First-principles data

inward N diffusion at Cu(110), N areal density 1.8 nm⁻², from the energetically preferred site in the top 2.15 Å to that 2.15–4.3 Å below the surface
functional: BEEF-vdW on rescaled rev-vdW-DF2 geometries
remark: the same calculation in rev-vdW-DF2 missed its lab check; a host atom moved far off its site; a whole plane shifted sideways, so it may depend on the slab's size
overall activation energy (no ZPE): 1.03 eV

HfZrO4 (Pc), Ta on Hf's site next to interstitial H, polar orthorhombic phase, Hf and Zr in alternate (001) planes, charge -1, spin 1/2, about C1 symmetry, nucleus: Ta with 1 H at 1.82 Å and 7 O at 2.01 to 2.75 Å, part of the defect and with the most spin
functional: HSE06
remark: transition-metal guests' couplings missed their lab check; much of the isotropic part may be the PAW potential's error; the PAW potential made test molecules' isotropic parts too large; the orbital term is left out, and may be large; the isotropic part lacks core polarization; in a test radical the isotropic part was over 25% off the all-electron value
¹⁸¹Ta hyperfine matrix eigenvalue with the smallest absolute value: -229 MHz
intermediate-magnitude principal value of the ¹⁸¹Ta hyperfine coupling tensor: -333 MHz
¹⁸¹Ta hyperfine tensor principal value of largest magnitude: -438 MHz

diamond cubic Si (Fd-3m), interstitial Be, charge +1, spin 1/2, about D3d symmetry, nucleus: Si with 4 Si at 2.35 to 2.36 Å, 5.24 Å from the atom with the most spin, mean of 12 alike
functional: HSE06
remark: the isotropic part lacks core polarization
²⁹Si isotropic hyperfine coupling constant: -4.53 MHz
anisotropic ²⁹Si hyperfine constant b (A∥ = a + 2b): -0.64 MHz

monoclinic ZrO2 (P2_1/c), Os at the Zr position (Os_Zr), charge +1, spin 3/2, about C1 symmetry, nucleus: O with 1 Os at 2.04 Å and 3 Zr at 2.23 to 2.52 Å, 2.04 Å from the atom with the most spin
functional: DD-PBE0 on HSE06 geometries
¹⁷O isotropic hyperfine coupling constant: -2.89 MHz
¹⁷O anisotropic HFCC A_aniso (A∥ = A_iso + 2A_aniso): 3.38 MHz
CQ(¹⁷O): -3.68 MHz
N↑ − N↓ in the atom's Voronoi cell: 0.117 electrons

a bilayer of ZrSSe (Se-Zr-S from the bottom) on SnSe2 in AbC CbA stacking, sites lettered from the bottom, anions in capitals, strained to a common lattice
functional: HSE06-D3(BJ) on r2SCAN+rVV10 geometries
remark: not checked against measurements
electrostatic potential difference (vacuum above minus vacuum below): 18.2 mV

homogeneous gas-phase protolytic reaction between NiCl2 and HI producing NiClI and HCl
functional: transition-state theory with Eckart tunneling on ωB97M-V//ωB97X-D3(BJ)
remark: this method missed its lab check on rates; overstated, as the saddle lies below the reactants
log10 of the bimolecular rate constant in cm³/(molecule·s) at 100 °C (high-pressure limit): -9.9
log10 of the bimolecular rate constant in cm³/(molecule·s) at 200 °C (high-pressure limit): -10.2
log10 of the bimolecular rate constant in cm³/(molecule·s) at 300 °C (high-pressure limit): -10.4
log10 of the bimolecular rate constant in cm³/(molecule·s) at 400 °C (high-pressure limit): -10.5

hydroxylated monoclinic HfO2(-111) with terminal and bridging OH densities of 2.3 and 2.3 nm⁻² respectively, band of the O-H stretch of hydrogen-bonded OH bonded to two Hf (the 3rd highest in wavenumber of 3 such; one mode per cell) at the reacting site after the step O-H* + TaCl5 → O-TaCl4* + HCl, supercell cross-section 1.3 nm²
functional: r2SCAN+rVV10
remark: the product may have lower forms
⟨d⟩ of the stretching bonds: 1.000 Å
Cartesian interatomic force constant along the bond: 32.9 eV/Å²
hydrogen-bonding distance r(H···O): 1.71 Å

self-supporting (100)-cut sheet of tetragonal anatase (I41/amd) TiO2 made up of 8 layers of cations, 2×1 cell, 2 × (3 O replaced by 2 N) on each face per 72 Å² cell
functional: one-shot HSE06 on r2SCAN+rVV10 orbitals and geometries
remark: not checked against measurements; the k-mesh can miss a band edge
VBM depth below the mean vacuum level of the two faces: 6.63 eV

Si(OH)3–CH3 + HF (aqueous Si–C cleavage, low-k organosilicate cluster model), no further explicit waters, etchant at 1 mol/L, an alternative to the lowest path found, direct path with no adduct
functional: DLPNO-CCSD(T)/CBS//B3LYP-D4 plus ωB97M-V/SMD solvation
remark: this method missed its lab check
Gibbs free energy of activation ΔG‡ at 25 °C for the greatest climb from the reactants or any previously reached minimum: 181.7 kJ/mol

amorphous Si3N4 with 4.3 NH2 and 4.3 NH per nm², etch step (*N)2(*NH)Si(OH) + H2O(g) + H2O(g) → (*N)2Si(OH)2···*NH2 + H2O(g) (H2O adding across the Si-N back bond (to *NH), with a second H2O as the proton's relay), at the Si that starts bonded to O at 1.64, N at 1.71, N at 1.79 and N at 1.86 Å, 1.16 nm² cell
functional: r2SCAN+rVV10
remark: one patch of a glass that a learned potential made; one site of one small amorphous model; other bonds change too; the surface is metastable, as it has a lower form
change Δp in the outward component of the cell's electric dipole moment from the starting surface to the activated complex: -0.12 e Å
Hirshfeld charge on the reacting Si atom at the transition state: 0.55 e
Hirshfeld charge on the reacting N atom at the transition state: -0.20 e

α-cristobalite SiO2(101) surface with 4.9 single silanol groups/nm², reaction O-H* + Ti(OtBu)4 → O-Ti(OtBu)3* + tBuOH (first ligand exchange), slab area 1.63 nm² per cell
functional: HSE06-D3(BJ)//r2SCAN+rVV10
calculated band gap of the thin slab before the reaction step (surface states included): 7.76 eV
energy of the slab's highest occupied state with respect to vacuum prior to reaction: -9.20 eV
E_LUMO of the slab vs. vacuum (before the step): -1.44 eV
calculated thin-slab band gap with surface states for the activated complex: 5.43 eV
calculated E_LUMO − E_HOMO of the thin slab after the step (surface states counted, any volatile product removed): 5.96 eV
highest occupied orbital energy E_HOMO of the reacted slab (vacuum level at zero, any gaseous product desorbed): -7.49 eV

a-InGaZnO (In:Ga:Zn = 3:1:1), In atom (neighbours O at 2.07, 2.08, 2.09 and 2.33 Å; nearest metal Ga at 2.94 Å; 2.96 Å from the defect) at an O vacancy holding one H (charge 0; as H on metal; the missing O was bonded to 1 In and 3 Zn; nearest metals Zn at 2.0 Å, Zn at 2.0 Å, In at 2.2 Å, Zn at 2.8 Å and In at 3.0 Å)
functional: r2SCAN
remark: a learned potential made the glass; it may ionize in a larger cell; this form is never the stable one in HSE06
Ns↑ − Ns↓ in the atom's PAW sphere: 0.070 electrons
p-electron spin moment of the atom within its PAW sphere: 0.036 electrons
d spin density integrated over the atom's PAW sphere: 0.006 electrons

initially bare Au(100), after adsorbing 8.9 F per nm², 1.34 nm² cell
functional: r2SCAN+rVV10
remark: a rebuilt layer, which a real surface needn't reach
avg. Bader partial charge, added F on 2 Au: -0.60 e
d(F-Au), mean for added F bonded to 2 Au: 2.180 Å

N vacancy decorated with 2 H atoms in the interfacial region of Si3N4 on the polar faces of GaN, 1.4 Å from the Si3N4/Ga-face GaN(0001) interface (interface 1), on the GaN side
functional: HSE06
remark: one site in one model; its depth differs with its charge; not checked against measurements
binding energy against dissociation into 2 free H atoms (positive = bound), with charge +1 conserved: 4.26 eV
binding energy against dissociation into 2 free H atoms (positive = bound), with charge 0 conserved: 3.75 eV

the reactant complex of the gas-phase protolysis TaF5 + CH3CH2OH → Ta(CH3CH2O)F4 + HF, singlet
functional: ωB97X-D3(BJ)
entropy relative to the separated reactants at 298 K and 1 bar: -153.1 J/(mol K)
total Hirshfeld charge of the reactant 1 fragment: -0.29 e

tetragonal (P42/nmc) ZrO2 with Al on 12.5% of the cation sites and compensating vacancies on 3.12% of the O sites, with the dopants clustered on neighbouring sites, stress-free, Zr28Al4O62 cell
functional: HSE06
remark: not checked against measurements; the tetragonal cell is distorted, and is tetragonal only on average
calculated band gap Eg (counting any defect levels): 5.37 eV

rock-salt CaO supercell with 4 of its 16 Ca atoms replaced by Sr, one quasi-random cell, stress-free, space group Fmm2, pseudocubic axes a ≤ b ≤ c, single domain at 0 K and fixed strain
functional: LDA
remark: the same calculation in r2SCAN+rVV10 missed its lab check
orientationally averaged static dielectric constant: 17.6
εa(0): 17.5
b-axis static dielectric constant: 17.5
εc(0): 17.9

α-SnO (P4/nmm), Y at the Sn position (Y_Sn), charge +1, atom: Sn with 4 O at 2.18 to 2.22 Å, 3.8 Å from the defect
functional: HSE06 ΔSCF on r2SCAN geometries
remark: such values missed their lab check, which had only other elements
Sn 3d core-level shift relative to the perfect crystal: 0.32 eV

orthorhombic Si2N2O (Cmc2_1), complex of a N antisite on the O site and F at the O position (N_O–F_O), charge +1, spin 1/2, about Cs symmetry, nucleus: N with 3 Si at 1.72 to 1.73 Å, 2.76 Å from the atom with the most spin, mean of 2 alike
functional: r2SCAN on HSE06 geometries
remark: in a test radical the isotropic part was over 25% off the all-electron value
¹⁴N isotropic hyperfine coupling constant: 2.79 MHz
nitrogen-14 anisotropic hyperfine parameter (A∥ − a)/2: 2.43 MHz

a-InGaZnO (In:Ga:Zn = 3:2:1), In atom (bonded to 6 O; 3.97 Å from the defect) at an O vacancy (charge 0; the missing O was bonded to 2 In, 1 Ga and 1 Zn; nearest metals Zn at 1.5 Å, Ga at 1.7 Å, In at 2.2 Å, In at 2.7 Å and In at 3.2 Å)
functional: LAK on r2SCAN geometries
remark: such values missed their lab check, which had only other elements; a learned potential made the glass
C_Q(¹¹⁵In): -160 MHz

alpha-Al2O3 (R-3c), Mg on Al's site next to interstitial H, net spin 0 μB at charge 0 and 1 μB at charge -1, in a metastable form at charge 0
functional: DD-r2SCAN
remark: one charge is never the lowest (negative U); other motions may carry the capture; one vibration describes it poorly; from an extrapolated curve; such barriers missed their lab check, and real ones can be far lower
activation barrier for capture of a hole at charge -1, Marcus model: 0.41 eV

reaction Sc(acac)3* → Sc(acac)2* + acac* on Al/Sc-terminated Al3Sc(111) precovered with 6.9 H per nm², 2.03 nm² cell, acac: acetylacetonate
functional: harmonic transition-state theory on optB88-vdW//rev-vdW-DF2
remark: the same calculation in rev-vdW-DF2 missed its lab check on clean surfaces' barriers; the search may have missed a lower arrangement of the layer; DFT didn't follow the whole path; may be too fast, as any rise to the separated fragments isn't counted
log₁₀ of the forward rate constant kf (s⁻¹) at 200 °C: 1.2
log₁₀ of the forward rate constant kf (s⁻¹) at 300 °C: 3.4
log₁₀ of the forward rate constant kf (s⁻¹) at 400 °C: 5.0
common logarithm of the reaction probability per surface collision from the gas phase at 300 °C, layer blocking not included: 0.0

a shorted capacitor of wurtzite Zn0.67Mg0.33O (0001) between N-ended VN(111) electrodes, 8 cation planes thick, ordered alloy with zigzag chains of the rarer cation, rock-salt VN strained to fit the film, abrupt single-domain model
functional: r2SCAN+rVV10
remark: not checked against measurements
mean out-of-plane polar shift between the cation and anion sublattices in the bulk: 0.61 Å

amorphous In-Zn-O with In:Zn = 5:1, H atom (neighbours In at 1.86 Å (which has 4 O), In at 2.06 Å (5 O), In at 2.33 Å (5 O); nearest O at 2.53 and 2.63 Å) at an O vacancy holding one H (charge +1; as H on metal; the missing O was bonded to 3 In; nearest metals In at 2.0 Å, In at 2.0 Å, In at 2.2 Å, Zn at 3.3 Å and In at 3.6 Å)
functional: LAK on r2SCAN geometries
remark: such values missed their lab check, which had only other elements; a learned potential made the glass
C_Q(²H): 0.057 MHz
ηQ: 0.28

Ir(111)-(2×2) with 0.25 ML of O in fcc sites, Cl atom (in Cl2Ga; bonded to Ga, and to Ir of the surface) of reacted GaCl3 (split into Cl2Ga (on Ir) and Cl (on Ir)), adsorption density 0.98 nm⁻²
functional: RPBE ΔSCF on r2SCAN+rVV10 geometries
remark: its lab check passed, but had no case like this; other products may be lower
Cl 2p3/2 BE (vs. EF, one-point calibration to experiment): 198.14 eV

zinc-blende Si0.5Ge0.5 (F-43m), Mn at the Si position (Mn_Si), an ordered alloy, charge 0, spin 3/2, about C3v symmetry, nucleus: Si with 4 Ge at 2.38 to 2.40 Å, 3.92 Å from the atom with the most spin, mean of 3 alike
functional: r2SCAN on HSE06 geometries
remark: may be spin-contaminated; sensitive to the k-mesh; the isotropic part lacks core polarization
²⁹Si isotropic hyperfine coupling constant: -4.74 MHz
anisotropic ²⁹Si hyperfine constant b (A∥ = a + 2b): -0.27 MHz

reaction Ru(Me-amd)2(CO)2(g) + 17/3 O3(g) → Ru(s) + 6 CO2(g) + 4 HCN(g) + 7 H2O(g), Me-amd: N,N'-dimethylacetamidinate
functional: RPBE//rev-vdW-DF2
remark: this method missed its lab check, putting depositions too far uphill
ΔE_elec of reaction: -38.85 eV
free energy of reaction, ΔGr, at 200 °C and a partial pressure of 1 bar for each gas: -46.11 eV
free energy of reaction, ΔGr, at 300 °C and a partial pressure of 1 bar for each gas: -47.57 eV
free energy of reaction, ΔGr, at 400 °C and a partial pressure of 1 bar for each gas: -49.02 eV

amorphous In-Zn-O with In:Zn = 2:1, In atom (neighbours O at 2.08, 2.08, 2.09, 2.21 and 2.25 Å; nearest metal In at 3.14 Å; 2.89 Å from the defect) at interstitial H (charge +1; as a hydroxyl; nearest metals Zn at 2.4 Å, In at 2.6 Å, Zn at 2.8 Å, In at 2.9 Å and In at 2.9 Å)
functional: HSE06 ΔSCF on r2SCAN geometries
remark: not checked against measurements; a learned potential made the glass; without the cell's charged background, about 0.2 eV higher per unit of positive charge
EB(In 3d) − ⟨EB(In 3d, defect-free film)⟩: 0.27 eV

Ge(100)-(2×1), with one SH and one H on each dimer, and every SH on the same side of the row, Cl atom (in Cl3Ti; bonded to Ti; accepting an H bond from S; one of 3 alike) of the adsorbed product of the step S-H* + TiCl4 → S-TiCl3* + HCl, coverage 0.78 per nm²
functional: PBEsol ΔSCF on r2SCAN+rVV10 geometries
remark: its lab check passed, but had no case like this; the product may have lower forms; less sure, as electrons probably drifted into a level that the hole pulls down
EB(Cl 2p3/2) (adsorbate-free surface E_vac = 0, calibrated to one experimental line): 204.09 eV

PtAl2 (Fm-3m), Li migration by the vacancy mechanism, on Al's site, paired with a vacancy of Al
functional: r2SCAN
QTAIM (Bader) net atomic charge of Li at the saddle point: 0.85 e
magnetic moment of Li at the transition state: 0 μB
saddle-point relaxation volume: -4.6 Å3
minimum Li-Pt distance at the transition state: 2.58 Å
minimum Li-Al distance at the transition state: 2.87 Å

gaseous InCl(NEt2), name: chloro(diethylamido)indium
functional: CCSD(T)//ωB97X-D3(BJ)
remark: not checked against measurements; an electronic state is unsure
anion vertical electron detachment energy (VEDE): 3.14 eV

pristine (001) facet of C54-type TiSi2, N atom (in C9H17N2Zr; bonded to 2 C and Zr, and to Ti of the surface) of reacted ZrCp(NMe2)3 (split into C9H17N2Zr (on Si and Ti) and C2H6N (on Ti)), adsorption density 0.64 nm⁻²
functional: r2SCAN+rVV10
remark: the thin slab distorts; the surface is metastable, as it has a lower form; other products may be lower
N-C bond distance: 1.48 Å
N-Zr bond distance: 2.34 Å
r(N_ads–Ti_surf): 2.16 Å
vertical distance above the highest heavy atom of the adsorbate-free surface: 2.3 Å